First-principles data

Crystal & Symmetry & Theory & Result \\
\hline
Na2LaInCl6 & R3 & r²SCAN+rVV10 & electrons per atom (filled shells, Cl 3p) 5.5; band centre from the valence band top (filled shells, Cl 3p) -2.45 eV \\
V4WAl & Cmmm & DFT-r2SCAN & electrons per atom (filled shells, V 3d) 3.9; band centre from the Fermi level (filled shells, V 3d) -1.57 eV; electrons per atom (filled shells, W 5d) 5.1; band centre from the Fermi level (filled shells, W 5d) -2.20 eV; electrons per atom (filled shells, Al 3p) 2.6; band centre from the Fermi level (filled shells, Al 3p) -2.92 eV \\
Ni2RhGa3 & P4/mmm & DFT-r2SCAN & electrons per atom (filled shells, Ga 4p) 2.3; band centre from the Fermi level (filled shells, Ga 4p) -4.81 eV \\
SmGaSb2 & C2221 & r²SCAN+rVV10 & electrons per atom (filled shells, Sm 5d) 2.2; band centre from the Fermi level (filled shells, Sm 5d) -2.41 eV; electrons per atom (filled shells, Ga 4s) 1.1; band centre from the Fermi level (filled shells, Ga 4s) -6.12 eV; electrons per atom (filled shells, Ga 4p) 2.0; electrons per atom (filled shells, Sb 5s) 1.6 \\
C12H18F12FeN6Sb2 & R-3 & r²SCAN+rVV10 & electrons per atom (filled shells, Fe 3d) 6.5; band centre from the valence band top (filled shells, Fe 3d) -1.04 eV; electrons per atom (filled shells, Sb 5s) 0.6; band centre from the valence band top (filled shells, Sb 5s) -10.12 eV; electrons per atom (filled shells, Sb 5p) 0.8; band centre from the valence band top (filled shells, Sb 5p) -6.98 eV \\
Nb2V4Zn3C3 & C2/c & DFT-r2SCAN & electrons per atom (filled shells, C 2p) 3.3; band centre from the Fermi level (filled shells, C 2p) -4.54 eV \\
Cu3Mn4O12 & Immm & r²SCAN+U & electrons per atom (filled shells, Cu 3d) 9.1; band centre from the Fermi level (filled shells, Cu 3d) -4.35 eV; electrons per atom (filled shells, Mn 3d) 4.8; band centre from the Fermi level (filled shells, Mn 3d) -4.71 eV; electrons per atom (filled shells, O 2p) 4.9; band centre from the Fermi level (filled shells, O 2p) -3.74 eV \\
LaSn2Bi3 & Pmc21 & r²SCAN+rVV10 & electrons per atom (filled shells, Sn 5p) 2.3; electrons per atom (filled shells, Bi 6s) 1.7; band centre from the Fermi level (filled shells, Bi 6s) -10.83 eV; electrons per atom (filled shells, Bi 6p) 3.3; band centre from the Fermi level (filled shells, Bi 6p) -2.33 eV \\
Ba6PtAu2S & R3 & DFT-r2SCAN & electrons per atom (filled shells, Ba 5p) 6.0; band centre from the Fermi level (filled shells, Ba 5p) -14.30 eV; electrons per atom (filled shells, Pt 5d) 9.6; band centre from the Fermi level (filled shells, Pt 5d) -2.84 eV; electrons per atom (filled shells, Au 5d) 9.8; band centre from the Fermi level (filled shells, Au 5d) -4.66 eV \\
VFe3Si4 & R3 & DFT-r2SCAN & electrons per atom (filled shells, V 3d) 4.2; band centre from the Fermi level (filled shells, V 3d) -2.09 eV; electrons per atom (filled shells, Fe 3d) 7.0; band centre from the Fermi level (filled shells, Fe 3d) -2.37 eV; electrons per atom (filled shells, Si 3p) 2.9; band centre from the Fermi level (filled shells, Si 3p) -4.73 eV \\
Ba2PdPt & P21/m & DFT-r2SCAN & electrons per atom (filled shells, Ba 5p) 6.0; band centre from the Fermi level (filled shells, Ba 5p) -13.53 eV; electrons per atom (filled shells, Pd 4d) 9.7; band centre from the Fermi level (filled shells, Pd 4d) -2.25 eV; electrons per atom (filled shells, Pt 5d) 9.5; band centre from the Fermi level (filled shells, Pt 5d) -2.33 eV \\
HfVP & Pnma & DFT-r2SCAN & electrons per atom (filled shells, Hf 5d) 3.3; band centre from the Fermi level (filled shells, Hf 5d) -3.04 eV; electrons per atom (filled shells, V 3d) 4.1; band centre from the Fermi level (filled shells, V 3d) -2.02 eV; electrons per atom (filled shells, P 3p) 3.7; band centre from the Fermi level (filled shells, P 3p) -5.01 eV \\
Ti6Sn2ON & C2/m & DFT-r2SCAN & electrons per atom (filled shells, O 2p) 4.9; band centre from the Fermi level (filled shells, O 2p) -7.26 eV; electrons per atom (filled shells, N 2p) 4.2; band centre from the Fermi level (filled shells, N 2p) -5.32 eV \\
BaNb2V2O11 & R-3m & DFT-r2SCAN & electrons per atom (filled shells, Ba 5p) 5.9; band centre from the valence band top (filled shells, Ba 5p) -10.30 eV; electrons per atom (filled shells, Nb 4d) 2.4; band centre from the valence band top (filled shells, Nb 4d) -3.77 eV; electrons per atom (filled shells, V 3d) 2.9; band centre from the valence band top (filled shells, V 3d) -3.05 eV \\
Ti5Sb8 & I4122 & DFT-r2SCAN & electrons per atom (filled shells, Ti 3d) 3.1; band centre from the Fermi level (filled shells, Ti 3d) -1.87 eV; electrons per atom (filled shells, Sb 5s) 1.7; band centre from the Fermi level (filled shells, Sb 5s) -9.76 eV; electrons per atom (filled shells, Sb 5p) 3.5; band centre from the Fermi level (filled shells, Sb 5p) -3.46 eV \\
CuMn4GaSe8 & F-43m & DFT-r2SCAN & electrons per atom (filled shells, Ga 4p) 1.7; electrons per atom (filled shells, Se 4p) 4.7; band centre from the Fermi level (filled shells, Se 4p) -3.35 eV \\
C16H13IN2O & P-1 & r²SCAN+rVV10 & electrons per atom (filled shells, N 2p) 3.5; band centre from the valence band top (filled shells, N 2p) -3.88 eV; electrons per atom (filled shells, I 5p) 4.9; band centre from the valence band top (filled shells, I 5p) -1.57 eV \\
PdPtAuTe4 & Imma & r²SCAN+rVV10 & electrons per atom (filled shells, Te 5s) 1.9; band centre from the Fermi level (filled shells, Te 5s) -12.00 eV; electrons per atom (filled shells, Te 5p) 4.2; band centre from the Fermi level (filled shells, Te 5p) -3.77 eV \\
LaYCr2C3 & Cm & DFT-r2SCAN & electrons per atom (filled shells, C 2p) 3.2; band centre from the Fermi level (filled shells, C 2p) -3.47 eV \\
CsRb3In2I6 & C2/m & r²SCAN+rVV10 & electrons per atom (filled shells, In 5p) 0.9; electrons per atom (filled shells, I 5p) 5.6; band centre from the valence band top (filled shells, I 5p) -1.43 eV \\
Pb3SnI2Br6 & C2/m & r²SCAN+rVV10 & electrons per atom (filled shells, I 5p) 5.3; band centre from the valence band top (filled shells, I 5p) -1.58 eV; electrons per atom (filled shells, Br 4p) 5.4; band centre from the valence band top (filled shells, Br 4p) -2.20 eV \\
Mg2Pd3Al9 & C2/c & DFT-r2SCAN & electrons per atom (filled shells, Pd 4d) 9.3; band centre from the Fermi level (filled shells, Pd 4d) -4.70 eV; electrons per atom (filled shells, Al 3p) 2.3; band centre from the Fermi level (filled shells, Al 3p) -4.00 eV \\
Ca2Ni3IrGe4 & P-4m2 & DFT-r2SCAN & electrons per atom (filled shells, Ge 4p) 3.2; band centre from the Fermi level (filled shells, Ge 4p) -3.59 eV \\
CsBiMn2I8 & R-3 & r²SCAN+U+rVV10 & electrons per atom (filled shells, Cs 5p) 6.0; band centre from the valence band top (filled shells, Cs 5p) -7.67 eV; electrons per atom (filled shells, Bi 6s) 2.0; band centre from the valence band top (filled shells, Bi 6s) -10.70 eV; electrons per atom (filled shells, Bi 6p) 2.3; electrons per atom (filled shells, Mn 3d) 5.3 \\
Nd(HCO2)3 & R3m & DFT-r2SCAN & electrons per atom (filled shells, O 2p) 4.7; band centre from the valence band top (filled shells, O 2p) -3.00 eV \\
Ti2PdAl & Cmmm & DFT-r2SCAN & electrons per atom (filled shells, Ti 3d) 2.9; band centre from the Fermi level (filled shells, Ti 3d) -1.68 eV; electrons per atom (filled shells, Pd 4d) 9.2; band centre from the Fermi level (filled shells, Pd 4d) -3.73 eV; electrons per atom (filled shells, Al 3p) 2.5; band centre from the Fermi level (filled shells, Al 3p) -2.90 eV \\
RbTlAsS3 & C2/m & r²SCAN+rVV10 & electrons per atom (filled shells, Rb 4p) 6.0; band centre from the valence band top (filled shells, Rb 4p) -10.35 eV; electrons per atom (filled shells, Tl 6s) 1.9; band centre from the valence band top (filled shells, Tl 6s) -4.12 eV; electrons per atom (filled shells, Tl 6p) 1.0; electrons per atom (filled shells, As 4s) 1.4 \\
Ba2IrAuN & P4/mmm & r²SCAN+rVV10 & electrons per atom (filled shells, Ba 5p) 5.9; band centre from the Fermi level (filled shells, Ba 5p) -13.76 eV; electrons per atom (filled shells, Ir 5d) 7.8; band centre from the Fermi level (filled shells, Ir 5d) -2.81 eV; electrons per atom (filled shells, Au 5d) 9.8; band centre from the Fermi level (filled shells, Au 5d) -4.54 eV \\
C4H4CaO6 & C2/c & r²SCAN+rVV10 & electrons per atom (filled shells, H 1s) 0.5; band centre from the valence band top (filled shells, H 1s) -5.93 eV; electrons per atom (filled shells, C 2p) 2.2; band centre from the valence band top (filled shells, C 2p) -5.77 eV; electrons per atom (filled shells, O 2p) 4.8; band centre from the valence band top (filled shells, O 2p) -3.27 eV \\
HfNbGa & P4/nmm & DFT-r2SCAN & electrons per atom (filled shells, Hf 5d) 2.9; band centre from the Fermi level (filled shells, Hf 5d) -1.61 eV; electrons per atom (filled shells, Nb 4d) 4.3; band centre from the Fermi level (filled shells, Nb 4d) -1.89 eV; electrons per atom (filled shells, Ga 4s) 1.1; band centre from the Fermi level (filled shells, Ga 4s) -6.81 eV \\
K3EuGe3O8(OH)2 & Pnma & DFT-r2SCAN & electrons per atom (filled shells, H 1s) 0.3; band centre from the valence band top (filled shells, H 1s) -6.42 eV \\
Ag3AuO2 & R-3m & DFT-r2SCAN & electrons per atom (filled shells, Ag 4d) 9.7; band centre from the valence band top (filled shells, Ag 4d) -3.49 eV; electrons per atom (filled shells, Au 5d) 9.4; band centre from the valence band top (filled shells, Au 5d) -3.47 eV; electrons per atom (filled shells, O 2p) 5.1; band centre from the valence band top (filled shells, O 2p) -4.73 eV \\